Relaxed structures from a DFT study of the Al vacancy at the Al core of the 30° Shockley partial in AlAs (F-43m)

They can include metastable forms and reference structures, such as a clean host or a free molecule. Learned potentials proposed many of the starting structures, and made any amorphous part.

The defect in the perfect supercell (Al287As288, charge -1), relaxed in r2SCAN:
575
Lattice="20.8685 -19.675 0 20.8685 19.675 0 0 0 16.0646" pbc="T T T"
Al 23.184 -16.398 0
As 23.186 -13.938 0.002
Al 18.548 -13.118 -0.001
Al 25.505 -13.117 0.004
As 18.55 -10.658 0.001
As 25.504 -10.66 0.007
Al 13.912 -9.838 -0.001
Al 20.87 -9.837 0.002
Al 27.826 -9.838 0.006
As 13.913 -7.378 0
As 20.872 -7.377 0.003
As 27.832 -7.383 0.011
Al 16.232 -6.558 0.001
Al 23.195 -6.559 0.004
As 9.274 -4.1 -0.001
As 16.232 -4.098 0.002
As 23.193 -4.099 0.003
Al 11.593 -3.279 0.001
Al 18.552 -3.277 0.003
Al 25.517 -3.285 -0.001
As 11.594 -0.82 0.002
As 18.55 -0.818 0.003
As 25.51 -0.823 -0.001
Al 6.953 -0.002 0
Al 13.912 0.003 0.003
Al 20.871 0.001 0.002
As 6.954 2.456 0.002
As 13.911 2.46 0.004
As 20.868 2.461 0.001
Al 9.272 3.278 0.004
Al 16.229 3.287 0.003
Al 23.188 3.279 -0.001
As 9.271 5.732 0.008
As 16.225 5.744 0.002
Al 11.589 6.558 0.011
Al 18.542 6.567 0
As 11.584 9.001 0.014
Al 13.886 9.872 0.011
Al 19.705 -16.399 2.005
As 19.707 -13.938 2.007
As 26.663 -13.939 2.012
Al 15.07 -13.12 2.005
Al 22.027 -13.118 2.009
As 15.071 -10.659 2.007
As 22.027 -10.658 2.011
As 28.981 -10.661 2.017
Al 10.433 -9.839 2.005
Al 17.39 -9.838 2.009
Al 24.348 -9.838 2.013
As 10.434 -7.379 2.006
As 17.392 -7.378 2.01
As 24.349 -7.379 2.014
As 31.29 -7.384 2.027
Al 12.753 -6.559 2.008
Al 19.712 -6.558 2.011
Al 26.674 -6.562 2.013
Al 33.618 -6.586 1.973
As 5.795 -4.101 2.005
As 12.754 -4.099 2.009
As 19.712 -4.098 2.011
As 26.675 -4.102 2.008
As 33.616 -4.12 1.984
Al 8.113 -3.28 2.007
Al 15.073 -3.278 2.01
Al 22.033 -3.28 2.01
Al 29.004 -3.295 1.992
Al 35.929 -3.296 1.983
As 1.155 -0.823 2.003
As 8.114 -0.822 2.008
As 15.072 -0.819 2.011
As 22.03 -0.82 2.01
As 28.99 -0.831 2.001
As 35.936 -0.83 1.995
Al 3.473 -0.003 2.006
Al 10.433 0 2.01
Al 17.391 0.004 2.011
Al 24.352 -0.003 2.007
Al 31.316 -0.03 1.98
Al 38.251 -0.008 1.998
As 31.307 2.44 1.995
As 3.476 2.457 2.008
As 10.433 2.457 2.012
As 17.389 2.463 2.011
As 24.347 2.458 2.007
As 38.256 2.455 2.003
Al 5.794 3.278 2.01
Al 12.752 3.279 2.014
Al 19.708 3.283 2.009
Al 26.668 3.275 2.003
Al 33.621 3.271 1.999
As 12.75 5.733 2.017
As 19.705 5.742 2.008
As 26.664 5.736 2.005
As 33.62 5.734 2.003
Al 8.114 6.559 2.014
Al 15.066 6.562 2.013
Al 22.024 6.56 2.006
Al 28.984 6.554 2.003
As 15.06 9.016 2.014
As 22.022 9.019 2.004
As 28.982 9.015 2.004
Al 10.435 9.837 2.016
Al 17.371 9.846 2.002
Al 24.34 9.836 2.004
As 17.347 12.304 1.969
As 24.341 12.296 2.002
Al 19.675 13.114 1.989
Al 26.66 13.115 2.004
As 19.699 15.574 1.995
Al 22.017 16.391 2.001
As 20.866 -17.217 4.013
Al 23.185 -16.397 4.016
As 16.23 -13.938 4.013
As 23.186 -13.938 4.018
Al 18.549 -13.118 4.015
Al 25.505 -13.117 4.02
As 11.593 -10.659 4.013
As 18.549 -10.657 4.017
As 25.505 -10.658 4.023
Al 13.912 -9.838 4.015
Al 20.869 -9.837 4.019
Al 27.826 -9.838 4.024
As 13.913 -7.378 4.016
As 20.871 -7.377 4.02
As 27.822 -7.38 4.028
Al 9.272 -6.559 4.014
Al 16.233 -6.558 4.018
Al 23.192 -6.559 4.022
Al 30.145 -6.565 4.027
As 9.274 -4.1 4.015
As 16.233 -4.098 4.019
As 23.192 -4.099 4.019
As 30.145 -4.104 4.015
As 37.093 -4.102 3.999
Al 4.632 -3.281 4.012
Al 11.593 -3.279 4.017
Al 18.553 -3.277 4.02
Al 25.516 -3.284 4.015
Al 32.468 -3.292 3.989
As 4.636 -0.822 4.014
As 11.594 -0.821 4.019
As 18.55 -0.817 4.02
As 25.51 -0.823 4.015
As 32.463 -0.828 4.003
As 39.415 -0.823 4.008
Al 6.954 -0.001 4.016
Al 13.913 0.001 4.02
Al 20.871 0.001 4.018
Al 27.833 -0.009 4.009
Al 34.781 -0.008 4.002
As 6.955 2.458 4.018
As 13.912 2.458 4.023
As 20.867 2.461 4.018
As 27.827 2.453 4.011
As 34.78 2.455 4.008
Al 9.274 3.28 4.02
Al 16.23 3.283 4.021
Al 23.188 3.278 4.016
Al 30.148 3.268 4.003
Al 37.097 3.275 4.01
As 9.274 5.737 4.023
As 16.227 5.741 4.023
As 23.184 5.738 4.015
As 30.144 5.731 4.008
Al 11.594 6.561 4.024
Al 18.544 6.564 4.016
Al 25.504 6.556 4.013
Al 32.462 6.555 4.011
As 11.59 9.016 4.028
As 18.54 9.023 4.011
As 25.502 9.016 4.012
Al 13.909 9.839 4.023
Al 20.858 9.839 4.011
Al 27.821 9.835 4.012
As 13.902 12.294 4.013
As 20.851 12.298 3.999
As 27.822 12.295 4.012
Al 16.218 13.112 3.998
Al 23.173 13.115 4.006
As 23.182 15.575 4.009
Al 18.54 16.391 4.005
Al 20.863 19.672 4.011
Al 19.707 -16.397 6.021
As 19.709 -13.936 6.023
As 26.666 -13.936 6.028
Al 15.071 -13.118 6.021
Al 22.028 -13.116 6.026
As 15.072 -10.657 6.023
As 22.029 -10.657 6.028
As 28.985 -10.656 6.034
Al 10.433 -9.839 6.021
Al 17.391 -9.837 6.025
Al 24.35 -9.837 6.031
As 10.433 -7.379 6.022
As 17.393 -7.377 6.027
As 24.349 -7.378 6.033
As 31.3 -7.377 6.04
Al 12.752 -6.558 6.024
Al 19.715 -6.557 6.03
Al 26.672 -6.561 6.037
Al 33.62 -6.558 6.024
As 5.795 -4.1 6.02
As 12.754 -4.099 6.025
As 19.713 -4.097 6.028
As 26.67 -4.101 6.027
As 33.619 -4.098 6.007
Al 8.114 -3.279 6.022
Al 15.073 -3.278 6.027
Al 22.035 -3.28 6.028
Al 28.993 -3.285 6.024
Al 35.938 -3.284 6.01
As 1.158 -0.82 6.019
As 8.115 -0.82 6.024
As 15.072 -0.818 6.029
As 22.031 -0.82 6.026
As 28.987 -0.823 6.021
As 35.939 -0.822 6.014
Al 3.476 0 6.022
Al 10.434 0.002 6.026
Al 17.391 0.005 6.029
Al 24.353 -0.003 6.024
Al 31.307 -0.005 6.011
Al 38.256 -0.003 6.017
As 3.478 2.459 6.024
As 10.434 2.46 6.029
As 17.388 2.465 6.032
As 24.348 2.457 6.023
As 31.303 2.457 6.015
As 38.258 2.458 6.019
Al 5.797 3.281 6.026
Al 12.753 3.283 6.03
Al 19.708 3.284 6.026
Al 26.669 3.274 6.02
Al 33.622 3.276 6.016
As 12.752 5.74 6.034
As 19.704 5.743 6.026
As 26.665 5.735 6.02
As 33.621 5.737 6.019
Al 8.117 6.562 6.031
Al 15.069 6.565 6.032
Al 22.024 6.56 6.023
Al 28.984 6.553 6.018
As 15.067 9.021 6.037
As 22.021 9.02 6.021
As 28.983 9.014 6.019
Al 10.438 9.84 6.037
Al 17.384 9.842 6.023
Al 24.34 9.837 6.02
As 17.385 12.3 6.011
As 24.339 12.296 6.015
Al 19.701 13.116 6.015
Al 26.659 13.115 6.019
As 19.707 15.576 6.014
Al 22.023 16.394 6.018
As 20.869 -17.215 8.03
Al 23.187 -16.395 8.032
As 16.231 -13.935 8.029
As 23.189 -13.935 8.034
Al 18.55 -13.116 8.031
Al 25.509 -13.114 8.037
As 11.593 -10.658 8.029
As 18.551 -10.656 8.033
As 25.51 -10.655 8.039
Al 13.912 -9.838 8.031
Al 20.872 -9.836 8.036
Al 27.832 -9.835 8.045
As 13.913 -7.378 8.032
As 20.876 -7.376 8.039
As 27.833 -7.377 8.045
Al 9.272 -6.559 8.03
Al 16.232 -6.557 8.034
Al 23.2 -6.559 8.045
As 9.274 -4.099 8.031
As 16.233 -4.098 8.035
As 23.194 -4.099 8.038
As 30.149 -4.099 8.033
As 37.1 -4.096 8.019
Al 4.636 -3.279 8.028
Al 11.593 -3.278 8.033
Al 18.553 -3.277 8.036
Al 25.517 -3.284 8.039
Al 32.469 -3.279 8.021
As 4.638 -0.819 8.03
As 11.594 -0.819 8.035
As 18.551 -0.817 8.036
As 25.51 -0.823 8.034
As 32.463 -0.817 8.019
As 39.418 -0.819 8.025
Al -0.002 0 8.028
Al 6.956 0.002 8.032
Al 13.913 0.005 8.036
Al 20.872 0.002 8.034
Al 27.832 -0.008 8.033
Al 34.782 -0.002 8.024
As 6.957 2.461 8.034
As 13.912 2.463 8.039
As 20.869 2.461 8.034
As 27.827 2.455 8.029
As 34.781 2.46 8.025
Al 9.276 3.284 8.037
Al 16.228 3.292 8.041
Al 23.189 3.279 8.032
Al 30.146 3.275 8.025
Al 37.099 3.279 8.027
As 9.276 5.742 8.04
As 23.185 5.739 8.031
As 30.143 5.736 8.027
As 16.223 5.753 8.048
Al 11.595 6.568 8.043
Al 18.544 6.566 8.035
Al 25.505 6.556 8.029
Al 32.462 6.557 8.027
As 11.594 9.024 8.048
As 18.541 9.024 8.036
As 25.503 9.017 8.028
Al 20.86 9.84 8.031
Al 27.822 9.835 8.028
Al 13.912 9.851 8.049
As 13.911 12.306 8.034
As 20.865 12.299 8.024
As 27.821 12.295 8.027
Al 16.227 13.118 8.024
Al 23.182 13.116 8.026
As 23.188 15.576 8.025
Al 18.547 16.395 8.023
Al 30.157 -6.56 8.059
Al 19.709 -16.394 10.038
As 19.711 -13.934 10.04
As 26.669 -13.933 10.045
Al 15.071 -13.117 10.037
Al 22.03 -13.114 10.042
As 15.072 -10.656 10.039
As 22.032 -10.654 10.044
Al 10.432 -9.839 10.037
Al 17.391 -9.836 10.041
Al 24.354 -9.834 10.049
As 10.433 -7.378 10.038
As 17.393 -7.377 10.042
Al 12.752 -6.558 10.04
Al 19.713 -6.557 10.045
As 5.796 -4.099 10.037
As 12.753 -4.098 10.041
As 19.712 -4.097 10.044
As 26.678 -4.101 10.047
As 33.623 -4.086 10.02
Al 8.114 -3.278 10.039
Al 15.073 -3.277 10.043
Al 22.034 -3.279 10.045
Al 35.94 -3.28 10.032
As 1.161 -0.818 10.035
As 8.116 -0.819 10.041
As 15.072 -0.818 10.044
As 22.031 -0.819 10.043
As 28.99 -0.828 10.04
As 35.942 -0.816 10.03
Al 3.478 0.002 10.038
Al 10.435 0.004 10.043
Al 17.391 0.005 10.044
Al 24.352 -0.003 10.042
Al 31.309 -0.007 10.035
Al 38.257 0 10.034
As 3.48 2.461 10.04
As 10.435 2.463 10.045
As 17.389 2.464 10.046
As 24.348 2.458 10.04
As 31.304 2.457 10.033
As 38.26 2.462 10.035
Al 5.799 3.283 10.043
Al 12.753 3.29 10.047
Al 19.709 3.284 10.042
Al 26.669 3.275 10.038
Al 33.622 3.277 10.034
As 19.706 5.743 10.043
As 26.665 5.736 10.037
As 33.621 5.739 10.036
Al 8.12 6.568 10.049
Al 22.024 6.56 10.039
Al 28.984 6.555 10.036
As 22.023 9.02 10.039
As 28.982 9.016 10.037
Al 24.341 9.837 10.037
Al 17.375 9.852 10.045
As 17.387 12.307 10.033
As 24.342 12.297 10.036
Al 19.703 13.12 10.034
Al 26.661 13.116 10.037
As 19.713 15.58 10.03
Al 22.027 16.396 10.033
As 28.992 -10.651 10.053
Al 31.314 -9.822 10.064
As 24.367 -7.375 10.053
As 31.321 -7.367 10.063
Al 26.698 -6.561 10.068
Al 33.647 -6.546 10.074
Al 29.006 -3.293 10.056
As 12.751 5.748 10.052
Al 15.062 6.591 10.059
As 15.05 9.056 10.078
As 20.871 -17.212 12.046
Al 23.189 -16.392 12.048
As 16.232 -13.935 12.045
Al 18.55 -13.116 12.047
As 11.593 -10.658 12.046
As 18.551 -10.655 12.049
Al 13.912 -9.838 12.047
As 13.912 -7.378 12.048
Al 9.273 -6.559 12.046
Al 16.232 -6.557 12.05
As 9.274 -4.099 12.047
As 37.111 -4.084 12.033
Al 4.635 -3.279 12.045
Al 11.593 -3.278 12.049
As 4.638 -0.82 12.046
As 25.511 -0.823 12.049
As 32.469 -0.826 12.037
As 39.423 -0.814 12.04
Al 0 0.003 12.043
Al 6.956 0.002 12.049
Al 27.834 -0.008 12.049
Al 34.781 -0.002 12.042
As 20.868 2.461 12.05
As 27.827 2.454 12.046
As 34.782 2.461 12.041
Al 23.188 3.279 12.048
Al 30.147 3.272 12.044
Al 37.099 3.279 12.044
As 23.185 5.739 12.047
As 30.144 5.734 12.044
Al 25.505 6.557 12.045
Al 32.462 6.556 12.045
As 25.503 9.017 12.045
Al 20.857 9.841 12.046
Al 27.822 9.836 12.045
As 20.86 12.3 12.045
As 27.822 12.296 12.045
Al 16.189 13.13 12.035
Al 23.178 13.116 12.044
As 23.186 15.576 12.043
Al 18.548 16.4 12.037
As 23.191 -13.933 12.05
Al 25.511 -13.111 12.053
As 25.515 -10.652 12.055
Al 20.871 -9.836 12.051
Al 27.839 -9.828 12.066
As 20.874 -7.376 12.052
As 27.88 -7.371 12.074
Al 23.197 -6.559 12.055
Al 30.245 -6.574 12.137
As 16.232 -4.098 12.05
As 23.194 -4.099 12.052
As 30.174 -4.108 12.054
Al 18.552 -3.277 12.051
Al 25.518 -3.284 12.055
Al 32.509 -3.3 12.074
As 11.594 -0.819 12.05
As 18.551 -0.818 12.051
Al 13.913 0.004 12.052
Al 20.871 0.002 12.051
As 6.958 2.461 12.05
As 13.912 2.462 12.053
Al 9.277 3.287 12.053
Al 16.229 3.29 12.053
As 9.279 5.744 12.056
As 16.226 5.748 12.056
Al 11.596 6.583 12.061
Al 18.544 6.568 12.05
As 11.591 9.036 12.077
As 18.54 9.025 12.051
Al 13.883 9.941 12.097
As 13.871 12.401 12.122
As 33.662 -4.25 13.989
Al 35.894 -3.295 14.025
As 35.944 -0.822 14.042
Al 31.316 -0.017 14.048
Al 38.256 -0.003 14.048
As 17.368 12.308 14.042
As 19.705 15.577 14.047
Al 19.708 -16.395 14.054
As 19.71 -13.935 14.056
As 26.666 -13.938 14.061
Al 15.071 -13.118 14.054
Al 22.029 -13.115 14.058
As 15.071 -10.658 14.055
As 22.03 -10.656 14.059
As 28.987 -10.66 14.07
Al 10.433 -9.839 14.054
Al 17.391 -9.837 14.057
Al 24.352 -9.836 14.062
Al 31.302 -9.788 14.087
As 10.433 -7.379 14.055
As 17.392 -7.377 14.058
As 24.357 -7.377 14.061
As 31.459 -7.366 14.123
Al 12.752 -6.558 14.056
Al 19.713 -6.558 14.059
Al 26.686 -6.565 14.064
As 5.795 -4.1 14.053
As 12.753 -4.099 14.057
As 19.712 -4.098 14.059
As 26.678 -4.103 14.059
Al 8.114 -3.279 14.055
Al 15.072 -3.277 14.059
Al 22.034 -3.28 14.059
Al 29.009 -3.297 14.056
As 1.158 -0.821 14.052
As 8.115 -0.82 14.057
As 15.072 -0.818 14.059
As 22.03 -0.819 14.058
As 28.992 -0.831 14.054
Al 3.475 -0.001 14.054
Al 10.434 0.002 14.058
Al 17.391 0.004 14.059
Al 24.352 -0.003 14.057
As 31.306 2.449 14.051
As 3.477 2.458 14.056
As 10.434 2.46 14.06
As 17.389 2.463 14.059
As 24.348 2.458 14.056
As 38.26 2.46 14.051
Al 5.796 3.28 14.059
Al 12.752 3.286 14.061
Al 19.708 3.284 14.058
Al 26.668 3.275 14.054
Al 33.622 3.274 14.05
As 12.75 5.741 14.064
As 19.705 5.742 14.057
As 26.665 5.736 14.053
As 33.621 5.736 14.052
Al 8.117 6.562 14.064
Al 15.063 6.581 14.061
Al 22.024 6.56 14.055
Al 28.984 6.554 14.052
As 15.053 9.034 14.069
As 22.022 9.019 14.053
As 28.983 9.015 14.053
Al 24.34 9.837 14.053
Al 17.367 9.853 14.056
As 24.342 12.296 14.052
Al 19.684 13.117 14.051
Al 26.66 13.115 14.053
Al 22.02 16.394 14.051
Al 30.178 -6.596 16.038
As 37.081 -4.103 16.035
Al 32.51 -3.37 15.975
As 32.474 -0.874 16.039
Al 34.777 -0.017 16.047
As 13.8 12.3 15.99
Al 16.123 13.109 16.015
As 20.866 -17.219 16.062
As 16.23 -13.939 16.062
As 11.593 -10.659 16.062
Al 9.272 -6.559 16.063
As 30.162 -4.126 16.058
Al 4.632 -3.281 16.061
As 4.635 -0.822 16.063
As 39.414 -0.826 16.056
Al 27.834 -0.009 16.058
As 34.779 2.45 16.057
As 27.827 2.454 16.061
Al 30.147 3.271 16.057
Al 37.096 3.273 16.059
As 23.185 5.739 16.063
As 30.143 5.733 16.06
Al 25.504 6.556 16.061
Al 32.461 6.555 16.06
As 18.538 9.024 16.061
As 25.503 9.016 16.061
Al 20.856 9.839 16.061
Al 27.821 9.835 16.061
As 20.857 12.298 16.055
As 27.822 12.295 16.061
Al 23.175 13.115 16.059
As 23.183 15.574 16.059
Al 18.527 16.385 16.051
Al 20.861 19.67 16.06
